Simulation summary

crystal, symmetry, system, method, remark, E_f [eV]
ordered In0.5Ga0.5P0.75As0.25, R3m, "neutral P vacancy (V_P) (site 3 of 6), relative to the pure elements, supercell of 48 atoms", hybrid DFT (HSE06), doubtful: it includes the strain energy of another functional's geometry, 3.26
ordered Hf0.5Ti0.5GeO4, Imm2, "neutral Ti antisite on the Ge site (Ti_Ge) (site 2 of 2), relative to the pure elements, supercell of 24 atoms", DFT (LDA), -, -4.45
ordered Ga0.375Al0.625P, R3m, "neutral Ga vacancy (V_Ga) (site 3 of 3), relative to the pure elements, supercell of 48 atoms", DFT-PBEsol, -, 4.57
CsRbAgSb, P21/m, "neutral Ag interstitial, 32-atom cell, from the pure elements", DFT (r2SCAN), doubtful: it includes the strain energy of another functional's geometry, 1.95
Rh2In5, C2/m, "neutral In vacancy (14-fold site), 28-atom cell, Rh-rich", PET-OMat-S (machine-learned potential), -, 0.81
Ga2Al6As5Sb3, Cm, "neutral As-on-Ga antisite (next to 2 As and 2 Sb), 32-atom cell, from the pure elements", PET-OMat-S (machine-learned potential), -, 1.41
Si7C, I-42m, "neutral C self-interstitial (C_i), 32-atom simulation cell, Si-rich chemical potentials", WC, doubtful: it includes the strain energy of another functional's geometry, 2.10
Ga4Al2N5P, Cm, "neutral Ga vacancy (V_Ga) (site 3 of 4), relative to the pure elements, supercell of 36 atoms", DFT-PBEsol, -, 4.37